Simulation summary

According to r2SCAN, Ta₂F (Fmmm) has a calculated energy gap of 0.00 eV.

According to PBE, Nb₅MoN₆ (Amm2) (uniaxially strained by -1% along [010]) has a maximum first-shell bond length around niobium of 2.241 Å and an average transverse strain of 0.246 %.

At the r2SCAN level, Fe₃AlH (Pm3̄m) shows a magnetization M of 1.38 Bohr magnetons per atom.

At the PBE level, KBiHf₂O₆ (Amm2) (under biaxial strain of +2.4% in the (001) plane) (remark: doubtful) shows an energy difference ΔE with respect to the unstrained lattice of 13.97 meV/atom.